Computed values

interstitial H atom near the interface of a GeO2 layer on Ge(001), 2.4 Å into the amorphous GeO2 from interface 1, bonded to 1 O at charge +1, bonded to 1 O at charge -1, Fermi level at the VBM of Ge, against H2 molecules
functional: DFT-r2SCAN
remark: one site in one model; the H stays a proton, with its electrons on the stack's own atoms; not checked against measurements
E_f (q = 0): -0.22 eV
E_f (q = -1): -0.38 eV